DFT results

compound & functional & shortest Ir–Si bond length between adsorbate and surface [Å] & nearest-neighbor distance from adsorbate Ir to surface Ir [Å] & longest C-C bond length in the adsorbate [Å] & longest Ir-C bond length in the adsorbate [Å] \\
\hline
Ir(EtCp) adsorbed on Si-terminated IrSi(011) (axes b < a < c) & rev-vdW-DF2 & 2.34 & 2.79 & 1.53 & 2.25 \\